Calculated properties

| Compound | Space group | Case | Method | Remark | low-frequency dielectric constant |
|---|---|---|---|---|---|
| ScPS2 | Cm, monoclinic | - | PBEsol | doubtful | 13.2 |
| aluminium tantalate (AlTaO4) | C2/m, monoclinic | on the lattice of GaTaO4 | PBEsol | - | 12.6 |
| Na2LiAg3C6 | R32 | +0.75% uniaxial strain along [11-20] | PBEsol | - | 5.4 |
| CsH2As | C2, monoclinic | - | r2SCAN+D4 | - | 8.5 |
| GeZr2O6 | Cm, monoclinic | - | r2SCAN | - | 22.8 |
| CaY2TiO6 | R3 | on the lattice of CaIn2TiO6 | PBEsol | - | 17.1 |
| Al3GaIn2P6 | P31m, trigonal | - | r2SCAN+D3(BJ)-ATM | - | 10.6 |
| TaScMg2O6 | R3, rhombohedral | +1.5% biaxial strain in the (0001) plane | r2SCAN | - | 19.3 |